Calculated properties

According to ωB97M(2)//PBE0-D3(BJ), the gas-phase reaction [Ta(OEt)5]2 → 2 Ta(OEt)5 (remark: not checked against measurements) has a dissociation enthalpy at 298 K of 178.8 kJ mol⁻¹. According to PBE0-D3(BJ), the gas-phase reaction [Ta(OMe)5]2 → 2 Ta(OMe)5 (remark: not checked against measurements) has a dissociation enthalpy at 298 K of 139.7 kJ mol⁻¹ and a ΔS of reaction at T = 298 K and p = 1 bar of 244 J/(mol K). According to CCSD(T)//PBE0-D3(BJ), the gas-phase reaction [Sn(OH)2]2 → 2 Sn(OH)2 (remark: not checked against measurements) has a dissociation enthalpy at 298 K of 154.5 kJ mol⁻¹. At the ωB97M(2)//PBE0-D3(BJ) level, the gas-phase reaction [InI]2 → 2 InI shows a dissociation enthalpy at 298 K of 79.8 kJ mol⁻¹. According to r²SCAN-D4//PBE0-D3(BJ), the gas-phase reaction [MoOCl4]2 → 2 MoOCl4 (remark: not checked against measurements) has a dissociation enthalpy at 298 K of 31.9 kJ mol⁻¹. At the ωB97M(2)//PBE0-D3(BJ) level, the gas-phase reaction [Y(NCO)3]2 → 2 Y(NCO)3 (remark: not checked against measurements; the dimer is a loose pair) shows a dissociation enthalpy at 298 K of 243.0 kJ mol⁻¹. According to CCSD(T)//PBE0-D3(BJ), the gas-phase reaction [ZnCl2]2 → 2 ZnCl2 (remark: not checked against measurements) has a dissociation enthalpy at 298 K of 89.3 kJ mol⁻¹. According to r²SCAN-D4//PBE0-D3(BJ), the gas-phase reaction [BiF3]2 → 2 BiF3 (remark: not checked against measurements) has a dissociation enthalpy at 298 K of 77.4 kJ mol⁻¹.